compound, case, theory, remark, result
the aqueous cleavage of the Ge-O bond of Ge(OH)2F-OSiH3 (a cluster model of SiGe's oxide) by OH⁻, "3 further explicit waters, etchant at 1 mol/L, an alternative to the lowest path found, associative path", PBE0-D3(BJ)/SMD//B3LYP-D4, this method missed its lab check, activation free energy at 25 °C (largest rise from the reactants or any earlier minimum) 43.8 kJ mol⁻¹
aqueous cleavage of the Si-O bond of Si(OH)3-OPO(OH)2 (a cluster model of phosphosilicate glass) by OH⁻ with N(CH3)4⁺, "microsolvated by 3 additional H2O, c(preassociated etchant) = 1 mol/L, associative path", ωB97M-V/SMD//B3LYP-D4, this method missed its lab check, activation free energy at 25 °C (largest rise from the reactants or any earlier minimum) 50.9 kJ mol⁻¹; common logarithm of the transition-state theory (TST) rate per bond per second with 1 molar pre-associated etchant at 25 °C 3.9
"aqueous GeH2(SiH3)-SiH3 + HF reaction (Ge–Si cleavage, SiGe cluster model)", "adduct-free direct pathway, 1 M etchant, 6 added explicit waters", PBE0-D3(BJ)/SMD//B3LYP-D4, this method missed its lab check; ωB97M-V's barriers for Ge and SiGe are far above those from measured etch rates, activation free energy at 25 °C (largest rise from the reactants or any earlier minimum) 170.9 kJ mol⁻¹; log10 of the reaction rate per bond in 1/s from the Eyring equation at 25 °C with 1 M etchant -17.1
"aqueous cleavage of the Si-O bond of SiF-O at a corner of the prism Si6O9, on the edge between its two triangles, whose other corners bear H (a cluster model of SiO2) by acid hydrolysis with H3O⁺", "associative pathway, 3 additional explicit waters, etchant concentration 1 mol/L", PBE0-D3(BJ)/SMD//B3LYP-D4, "this method missed its lab check; a structure keeps a stray imaginary mode; probably too high, as the hydronium must stay beside the bond", activation free energy at 25 °C (largest rise from the reactants or any earlier minimum) 110.6 kJ mol⁻¹; log10 of the reaction rate per bond in 1/s from the Eyring equation at 25 °C with 1 M etchant -6.6
"aqueous Sc(OH)F(H2O)-OSc(OH)2(H2O) + HF reaction (Sc–O cleavage, Sc2O3 cluster model)", "pathway with the entering group first bound to the metal, at 1 M etchant with 3 more explicit waters", ωB97M-V/C-PCM//B3LYP-D4, "this method missed its lab check; the metal has fewer neighbors than in many solids, so may react far more easily than its film; the metal may hold too few waters; ωB97M-V's barriers on metals are below measured ones; forms with a further bridge, which can be much lower, were left out", activation free energy at 25 °C (largest rise from the reactants or any earlier minimum) 53.4 kJ mol⁻¹; log10 of the reaction rate per bond in 1/s from the Eyring equation at 25 °C with 1 M etchant 3.4
splitting of the B(OH)2-OSi(OH)3 cluster (borosilicate glass model) at its B-O linkage by F⁻ in aqueous medium, "associative pathway, 4 additional explicit waters, etchant concentration 1 mol/L", PBE0-D3(BJ)/SMD//B3LYP-D4, this method missed its lab check, activation free energy at 25 °C (largest rise from the reactants or any earlier minimum) 64.0 kJ mol⁻¹; log10 of the reaction rate per bond in 1/s from the Eyring equation at 25 °C with 1 M etchant 1.6
"aqueous Ge(OH)3-OGe(OH)3 + HF reaction (Ge–O cleavage, GeO2 cluster model)", "associative pathway, 4 additional explicit waters, etchant concentration 1 mol/L", ωB97M-V/C-PCM//B3LYP-D4, this method missed its lab check, Gibbs free energy of activation ΔG‡ at 25 °C for the greatest climb from the reactants or any previously reached minimum (whether or not on the path) 51.0 kJ mol⁻¹; log10 of the reaction rate per bond in 1/s from the Eyring equation at 25 °C with 1 M etchant 3.9
the aqueous cleavage of the Mo-O bond of MoO2(OH)-OMoO2OH (a cluster model of MoO3) by OH⁻, "no further explicit waters, etchant at 1 mol/L, hydrolysis", LC-ωPBE-D3(BJ)/SMD//B3LYP-D4, "this method missed its lab check; the metal has fewer neighbors than in many solids, so may react far more easily than its film; the metal may hold too few waters; with so few waters the barrier may be far off; ωB97M-V's barriers on metals are below measured ones; forms with a further bridge, which can be much lower, were left out", activation free energy at 25 °C (largest rise from the reactants or any earlier minimum) 22.1 kJ mol⁻¹; log10 of the reaction rate per bond in 1/s from the Eyring equation at 25 °C with 1 M etchant 8.9